aqueous-phase [Ni(NH3)2(H2O)4]3+, geometry: octahedral, multiplicity: 2; B3LYP-D4/C-PCM with 12 explicit outer waters; mean nickel–ammonia bond length 1.925 Å; average Ni–O_w bond distance 2.038 Å; number of hydrogen bonds accepted from the solute by outer-shell water molecules 13; number of hydrogen bonds donated to the solute by outer-shell water molecules 3